crystal & symmetry & system & theory & largest displacement of a host atom [Å] \\
\hline
gallium niobium carbide GaNbC$_{2}$ & P6$_{3}$mc, #186 & neutral niobium self-interstitial (Nb$_{i}$), 32-atom supercell & PBE & 0.316 \\
alpha-cristobalite SiO2 & P41212 & neutral H interstitial, 24-atom cell & PBE & 0.033 \\
NbSiC2 & R3m & neutral Cu interstitial, 28-atom cell & PBE & 0.659 \\
ZrTaNb2N4 & P-6m2 & neutral H interstitial, 32-atom cell & r2SCAN & 0.029 \\